Simulation summary

With PBEsol on r2SCAN+rVV10 geometries, we obtain for Ruddlesden-Popper Sr2TiO4 with 1 Sr replaced by K and 1 Ti replaced by Ta per 4 formula units (lowest arrangement found, stress-free, space group Pmm2, the ideal Ruddlesden-Popper cell's axes a ≤ b) (remark: not checked against measurements) a mean Born effective charge of Ti along a of 6.85 e, a mean Born effective charge of Ti along b of 6.85 e, a mean Born effective charge of Ti along c of 5.09 e, a mean Born effective charge of Ta along a of 7.93 e, a mean Born effective charge of Ta along b of 7.93 e and a mean Born effective charge of Ta along c of 5.85 e.
With PBEsol on r2SCAN+rVV10 geometries, we obtain for the anatase polymorph of TiO2 with 1 Ga and 1 V incorporated substitutionally at Ti sites for every 8 formula units (most stable ordering identified (P-42m), optimized at zero stress, undistorted anatase axes labeled so that a ≤ b) (remark: not checked against measurements) a mean Born effective charge of Ti along a of 6.51 e, a mean Born effective charge of Ti along b of 6.51 e, a mean Born effective charge of Ti along c of 5.82 e, a mean Born effective charge of Ga along a of 4.61 e, a mean Born effective charge of Ga along b of 4.61 e and a mean Born effective charge of Ga along c of 3.40 e.
Calculations on the 8-formula-unit SrTiO3 perovskite supercell with 1 Na substituted for Sr and 1 F for O (lowest-energy config. found, stress = 0, SG Cm, pseudocubic a ≤ b ≤ c) with PBEsol on r2SCAN+rVV10 geometries (remark: not checked against measurements) yield a mean Born effective charge of Ti along a of 6.94 e, a mean Born effective charge of Ti along b of 6.94 e, a mean Born effective charge of Ti along c of 6.59 e, a mean Born effective charge of O along a of -3.18 e, a mean Born effective charge of O along b of -3.18 e and a mean Born effective charge of O along c of -3.00 e.
Calculations on a rutile cell of 8 TiO2 formula units in which 1 Al and 1 Ta occupy Ti sites (most stable configuration found, (101)-oriented film pseudomorphic on IrO2, P1 symmetry, axes of the ideal rutile cell) with PBEsol on r2SCAN+rVV10 geometries (remark: not checked against measurements; for one orientation of the dopants) yield a mean Born effective charge of Ti along a of 6.18 e, a mean Born effective charge of Ti along b of 5.88 e, a mean Born effective charge of Ti along c of 6.94 e, a mean Born effective charge of Al along a of 3.67 e, a mean Born effective charge of Al along b of 3.55 e and a mean Born effective charge of Al along c of 4.20 e.
Calculations on Ca-substituted perovskite SrTiO3 (4 Ca on Sr sites per 8 formula units) (epitaxial (110) film, in-plane biaxial strain of -2%, single quasirandom supercell in space group Pm, a ≤ b in pseudocubic notation) with PBEsol on r2SCAN+rVV10 geometries (remark: not checked against measurements; for one orientation of the dopants) yield a mean Born effective charge of Ti along a of 6.79 e, a mean Born effective charge of Ti along b of 6.04 e, a mean Born effective charge of Ti along c of 6.95 e, a mean Born effective charge of O along a of -3.11 e, a mean Born effective charge of O along b of -2.87 e and a mean Born effective charge of O along c of -3.16 e.
Calculations on TiO2 with a rutile-type crystal structure ((100) film at -1% biaxial strain, space group Pnnm, the ideal rutile cell's axes) with PBEsol on r2SCAN+rVV10 geometries (remark: not checked against measurements) yield a mean Born effective charge of Ti along a of 6.34 e, a mean Born effective charge of Ti along b of 6.13 e, a mean Born effective charge of Ti along c of 7.65 e, a mean Born effective charge of O along a of -3.17 e, a mean Born effective charge of O along b of -3.06 e and a mean Born effective charge of O along c of -3.83 e.
Calculations on Mg-substituted perovskite CaTiO3 (1 Mg on Ca sites per 8 formula units) (stress-free, space group Pm, pseudocubic axes a ≤ b ≤ c) with PBEsol on r2SCAN+rVV10 geometries (remark: not checked against measurements) yield a mean Born effective charge of Ti along a of 6.92 e, a mean Born effective charge of Ti along b of 6.81 e, a mean Born effective charge of Ti along c of 6.39 e, a mean Born effective charge of O along a of -3.11 e, a mean Born effective charge of O along b of -3.07 e and a mean Born effective charge of O along c of -2.93 e.
Calculations on the anatase polymorph of TiO2 with 2 Sc and 1 W incorporated substitutionally at Ti sites for every 8 formula units (configuration: lowest energy found, stress: zero, space group: Cm, axes: ideal anatase with a ≤ b) with PBEsol on r2SCAN+rVV10 geometries (remark: not checked against measurements) yield a mean Born effective charge of Ti along a of 6.46 e, a mean Born effective charge of Ti along b of 6.12 e, a mean Born effective charge of Ti along c of 5.22 e, a mean Born effective charge of Sc along a of 4.61 e, a mean Born effective charge of Sc along b of 4.84 e and a mean Born effective charge of Sc along c of 4.34 e.
Calculations on Al-doped rutile TiO2 with 2 Al replacing Ti and 1 O vacancy per 12 formula units (one quasi-random supercell, fully relaxed lattice, P1 symmetry, parent rutile axes a ≤ b) with PBEsol on r2SCAN+rVV10 geometries (remark: not checked against measurements) yield a mean Born effective charge of Ti along a of 5.92 e, a mean Born effective charge of Ti along b of 5.87 e, a mean Born effective charge of Ti along c of 6.75 e, a mean Born effective charge of Al along a of 3.05 e, a mean Born effective charge of Al along b of 3.08 e and a mean Born effective charge of Al along c of 4.08 e.
Calculations on the 8-formula-unit CaTiO3 perovskite supercell with 4 Y substituted for Ca and 4 Al for Ti (one SQS realization, zero-stress geometry, s.g. P1, a ≤ b ≤ c in pseudocubic notation) with PBEsol on r2SCAN+rVV10 geometries (remark: not checked against measurements) yield a mean Born effective charge of Ti along a of 5.96 e, a mean Born effective charge of Ti along b of 5.90 e, a mean Born effective charge of Ti along c of 5.73 e, a mean Born effective charge of Al along a of 3.35 e, a mean Born effective charge of Al along b of 3.36 e and a mean Born effective charge of Al along c of 3.38 e.
Calculations on Pb-doped Sr2TiO4 (Ruddlesden-Popper phase, 4 Sr replaced per 4 formula units) (lowest arrangement found, stress-free, space group P21/m, the ideal Ruddlesden-Popper cell's axes a ≤ b) with PBEsol on r2SCAN+rVV10 geometries (remark: not checked against measurements) yield a mean Born effective charge of Ti along a of 6.44 e, a mean Born effective charge of Ti along b of 5.71 e, a mean Born effective charge of Ti along c of 5.19 e, a mean Born effective charge of O along a of -3.15 e, a mean Born effective charge of O along b of -2.74 e and a mean Born effective charge of O along c of -2.83 e.
Calculations on the anatase polymorph of TiO2 with 1 Al and 1 Sb incorporated substitutionally at Ti sites for every 16 formula units (Pmm2 symmetry, lowest in energy of the configurations tested, relaxed at zero stress, axes as in ideal anatase (a ≤ b)) with PBEsol on r2SCAN+rVV10 geometries (remark: not checked against measurements) yield a mean Born effective charge of Ti along a of 6.42 e, a mean Born effective charge of Ti along b of 6.29 e, a mean Born effective charge of Ti along c of 5.49 e, a mean Born effective charge of Al along a of 3.30 e, a mean Born effective charge of Al along b of 3.68 e and a mean Born effective charge of Al along c of 3.61 e.
Calculations on Ca-substituted perovskite SrTiO3 (4 Ca on Sr sites per 8 formula units) (one quasi-random cell, (001) film clamped to the lattice of SrVO3, space group Pm, pseudocubic axes a ≤ b) with PBEsol on r2SCAN+rVV10 geometries (remark: not checked against measurements; for one orientation of the dopants) yield a mean Born effective charge of Ti along a of 7.01 e, a mean Born effective charge of Ti along b of 7.06 e, a mean Born effective charge of Ti along c of 6.14 e, a mean Born effective charge of O along a of -3.17 e, a mean Born effective charge of O along b of -3.20 e and a mean Born effective charge of O along c of -2.89 e.
With PBEsol on r2SCAN+rVV10 geometries, we obtain for the 8-formula-unit CaTiO3 perovskite supercell with 1 La substituted for Ca and 1 Al for Ti (one SQS realization, zero-stress geometry, s.g. P1, a ≤ b ≤ c in pseudocubic notation) (remark: not checked against measurements) a mean Born effective charge of Ti along a of 6.65 e, a mean Born effective charge of Ti along b of 6.69 e, a mean Born effective charge of Ti along c of 6.62 e, a mean Born effective charge of Al along a of 3.92 e, a mean Born effective charge of Al along b of 3.93 e and a mean Born effective charge of Al along c of 3.89 e.
Calculations on the 16-formula-unit anatase TiO2 cell containing 2 Ga_Ti and 1 oxygen vacancy (V_O) (most stable ordering identified (P2/m), optimized at zero stress, undistorted anatase axes labeled so that a ≤ b) with PBEsol on r2SCAN+rVV10 geometries (remark: not checked against measurements; its symmetry isn't settled) yield a mean Born effective charge of Ti along a of 6.30 e, a mean Born effective charge of Ti along b of 6.04 e, a mean Born effective charge of Ti along c of 5.53 e, a mean Born effective charge of Ga along a of 4.11 e, a mean Born effective charge of Ga along b of 2.80 e and a mean Born effective charge of Ga along c of 3.80 e.
With PBEsol on r2SCAN+rVV10 geometries, we obtain for a superlattice of alternating rutile TiO2 and SnO2 layers in the (100) orientation (3/1 cation-layer stacking, stress-free, P2 symmetry, ideal rutile axes) (remark: not checked against measurements) a mean Born effective charge of Ti along a of 5.45 e, a mean Born effective charge of Ti along b of 5.93 e, a mean Born effective charge of Ti along c of 7.54 e, a mean Born effective charge of Sn along a of 5.84 e, a mean Born effective charge of Sn along b of 4.96 e and a mean Born effective charge of Sn along c of 4.33 e.